First-principles data

compound  system  functional  remark  300 °C effective formation energy referred to the bulk crystal at stoichiometry [eV]
the Al vacancy on Al-terminated D513 Cu2Al3(0001)  top atoms shifted to the lowest form found in the cut's own cell  DFT (PBEsol)  not checked against measurements; this form of the face wouldn't be stable in equilibrium  1.06